Calculated properties

SrGaB2O6 [R-3], biaxially strained by +0.5% in the (0001) plane by PET-OMat-S (machine-learned potential) => lowest optical phonon at the zone centre (negative if imaginary) 115.8 cm⁻¹
ScB3N4 [P-4m2] by GGA-PBEsol => lowest optical phonon at the zone centre (negative if imaginary) 69.62 cm⁻¹
tantalum monoarsenide (TaAs) [I4_1md] by GGA-PBEsol => lowest optical phonon at the zone centre (negative if imaginary) 125.9 cm⁻¹
wurtzite cadmium(II) selenide [P6_3mc], uniaxial ε_[11-20] = +1.5%, ε⊥ = 0 by r2SCAN meta-GGA => lowest optical phonon at the zone centre (negative if imaginary) 35.14 cm⁻¹
CaSbO2Cl [P2_1/m], (001) in-plane biaxial strain of +2%, no out-of-plane cell relaxation by GGA-PBEsol => lowest optical phonon at the zone centre (negative if imaginary) 75.71 cm⁻¹, mean electronic relative permittivity 3.942, long-wavelength refractive index (mean over directions) 1.985
CsHSe [R3m] by PET-OMAD-S (machine-learned potential) => lowest optical phonon at the zone centre (negative if imaginary) 59.93 cm⁻¹
IrPtCu2Al4 [Cmm2] by GGA-PBEsol => lowest optical phonon at the zone centre (negative if imaginary) 47.80 cm⁻¹
InGa2AlO6 [R-3], under 2.5 GPa by r2SCAN meta-GGA => lowest optical phonon at the zone centre (negative if imaginary) 117.6 cm⁻¹, mean lattice thermal conductivity at 300 K 8.015 W/(m K), lattice thermal conductivity across the c axis at 300 K 8.339 W/(m K), mean lattice thermal conductivity at 300 K with a single isotope of each element 8.031 W/(m K)
Ca6ZrSe8 [Fm-3m], biaxially strained by +2.4% in the (111) plane by GGA-PBEsol => lowest optical phonon at the zone centre (negative if imaginary) 70.81 cm⁻¹, mean electronic relative permittivity 6.122, long-wavelength refractive index (mean over directions) 2.474
ZrSe2Br2 [C2/m], -2.4% biaxial strain in the (001) plane by rVV10 => lowest optical phonon at the zone centre (negative if imaginary) 56.81 cm⁻¹
B7N6As [R3m] by GGA-PBEsol => lowest optical phonon at the zone centre (negative if imaginary) 73.07 cm⁻¹
TiSTe [P-3m1], biaxially strained by -4.5% in the (0001) plane by rVV10 => lowest optical phonon at the zone centre (negative if imaginary) 31.52 cm⁻¹
Mg2Zn3S2Se3 [R3m] by r2SCAN meta-GGA => lowest optical phonon at the zone centre (negative if imaginary) 37.84 cm⁻¹, mean electronic relative permittivity 5.172, long-wavelength refractive index (mean over directions) 2.274, birefringence (extraordinary less ordinary index) -0.052
Hg4Se3Te [Cm] by Stillinger-Weber (force field) => lowest optical phonon at the zone centre (negative if imaginary) 42.37 cm⁻¹
In3Ga3SeS2Te3 [P1] by r²SCAN+D3(BJ) => lowest optical phonon at the zone centre (negative if imaginary) 46.41 cm⁻¹
LaLu4AgS8 [R3m] by GGA-PBEsol => lowest optical phonon at the zone centre (negative if imaginary) 38.46 cm⁻¹, mean electronic relative permittivity 6.434, long-wavelength refractive index (mean over directions) 2.536